crystal	symmetry	system	method	remark	result
MnBa₂TeO₆	Fm-3m, No. 225	-	r2SCAN+U	-	phonon free energy at 50 K 55 meV atom⁻¹; phonon free energy at 100 K 53 meV atom⁻¹; phonon free energy at 200 K 41 meV atom⁻¹; phonon free energy at 298 K 21 meV atom⁻¹; phonon free energy at 600 K -79 meV atom⁻¹; phonon free energy at 1000 K -269 meV atom⁻¹
SbP₃O₉	Cc, No. 9	-	r2SCAN	signs depend on the cell's orientation	51 component of the linear electro-optic tensor r -1.22 pm/V; 13 component of the linear electro-optic tensor r -0.63 pm/V; 42 component of the linear electro-optic tensor r -0.57 pm/V; 23 component of the linear electro-optic tensor r 0.14 pm/V
C₂H₅Li₂NO₆S	Pna2₁, No. 33	-	r2SCAN+rVV10	without LO-TO splitting	highest phonon wavenumber at q = 0 (without LO–TO splitting) 3392 cm⁻¹
Y2NiTiO6	P21/c	-	r2SCAN+U	-	one-dimensional rms displacement of Y atoms at 298 K 0.069 Å; one-dimensional rms displacement of Ni atoms at 298 K 0.062 Å; one-dimensional rms displacement of Ti atoms at 298 K 0.062 Å; one-dimensional rms displacement of O atoms at 298 K 0.075 Å
Ba₂OS	Pmn2₁, No. 31	-	r2SCAN+rVV10	-	phonon free energy at 50 K 27 meV atom⁻¹; phonon free energy at 100 K 22 meV atom⁻¹; phonon free energy at 200 K 0.0 meV atom⁻¹; phonon free energy at 298 K -34 meV atom⁻¹; phonon free energy at 600 K -179 meV atom⁻¹; phonon free energy at 1000 K -432 meV atom⁻¹
Al₂C₃N₆	R-3c, No. 167	holes	HSE06 + spin-orbit coupling	-	Seebeck coefficient S at T = 600 K and doping concentration 1e+18 cm⁻³ 782 uV/K; Seebeck coefficient S at T = 600 K and doping concentration 1e+19 cm⁻³ 584 uV/K; Seebeck coefficient S at T = 600 K and doping concentration 1e+20 cm⁻³ 386 uV/K; Seebeck coefficient S at T = 600 K and doping concentration 1e+21 cm⁻³ 194 uV/K
Bi₄SeS₅	C2/m, No. 12	-	HSE06 + spin-orbit coupling	-	300 K undoped thermopower along the axis of third-highest σ 614 uV/K; 600 K undoped thermopower along the axis of third-highest σ 486 uV/K; 900 K undoped thermopower along the axis of third-highest σ 387 uV/K
Ti3GaC2	P63/mmc	-	r2SCAN	-	average linear thermal expansivity at room temperature 7.0 ×10⁻⁶ K⁻¹; mean αL (300–1000 K) 8.2 ×10⁻⁶ K⁻¹; coefficient of thermal expansion at room temperature in the full quasiharmonic approximation 7.2 ×10⁻⁶ K⁻¹; electronic thermal expansion coefficient αel 0.1 ×10⁻⁶ K⁻¹; thermodynamic Gruneisen parameter (300 K) 1.39; (∂P/∂T)_V at room temperature 3.5 MPa/K